Simulation summary

- amorphous In-Ga oxide (In:Ga = 2:1), O atom (bonded to 4 In; 3.85 Å from the defect) at interstitial H (charge -1; as H on metal; nearest metals In at 1.8 Å, In at 2.0 Å, In at 2.1 Å, Ga at 3.2 Å and In at 3.5 Å): r2SCAN (remark: not checked against measurements; a learned potential made the glass; usually not the lowest form at this charge; without the cell's charged background, about 0.2 eV higher per unit of positive charge; with the core hole its sign may differ) initial-state ΔBE(O 1s) vs. the O mean in the defect-free film 0.60 eV, change in the atom's initial-state O 1s binding energy on introducing the defect -0.09 eV